Computed values

compound; symmetry; theory; theoretical band gap [eV]
ordered Mg0.5Cd0.5Te; P3m1, no. 156; DFT-LDA; 1.13